Simulation summary

an O vacancy near the interface of amorphous Al2O3 on amorphous In3GaZn2O8, 1.7 Å into the amorphous In3GaZn2O8 from interface 2, total charge +2, reaction: H in the O vacancy + H on a nearby anion → the vacancy + H2
functional: r2SCAN
remark: one path at one site in one model; may include a change elsewhere in the stack; not checked against measurements
barrier for the forward reaction: 1.33 eV

Si(100)-(2×1), with one F on each dimer atom, recoil ejection of SiF from the surface, kick 25° from the outward normal at a random open azimuth to the group SiF as a whole, which has 3 Si-Si bonds to the surface and whose Si lies 1.51 Å below the highest atom, 1.18 nm² cell at 0 K, one trajectory after a recoil of 8.762 eV
functional: r2SCAN molecular dynamics
potential energy change at 125.2 fs: 6.59 eV
potential energy change at 159.79 fs: 6.63 eV
potential energy change at 199.02 fs: 6.54 eV

a free-standing (011) film of 8 cation layers cut from polar orthorhombic (Pca21) HfO2, polar axis c, with 1 HF taken up on each face per 37 Å² cell
functional: one-shot HSE06 on r2SCAN+rVV10 orbitals and geometries
remark: not checked against measurements; it may have no barrier to the lower form; sensitive to the arrangement of H; only metastable; the k-mesh can miss a band edge
ionization potential of the positively poled surface: 6.97 eV
ionization energy of the negative polar surface: 9.24 eV
E_ea (positively polarised face): 2.45 eV
χ (P⁻ surface): 4.71 eV
calculated VBM–CBM gap (counting any surface states): 4.5 eV

VSi₂ [P6₂22], free-standing [0001] nanowire (d = 0.48 nm), 9-atom V₃Si₆ repeat unit
functional: RPBE on rescaled r2SCAN geometries
remark: partly reconstructed from the ideal cut; functionals differ widely on its moments
g(E_F), electronic density of states per atom at the Fermi level: 0.506 states/(eV atom)